Calculated properties

Within r2SCAN, CeO₂ [Fm3̄m, #225] (fluorite-type structure, in tension along [100], other stresses relaxed) (remark: run without spin, though a magnetic state lies lower at the highest stress) is found to have a length of the most stretched O–O bond at 0% tensile strain of 2.720 Å, a length of the most stretched O–O bond at 1% tensile strain of 2.747 Å, a length of the most stretched O–O bond at 2.5% tensile strain of 2.788 Å and a length of the most stretched O–O bond at 5% tensile strain of 2.856 Å.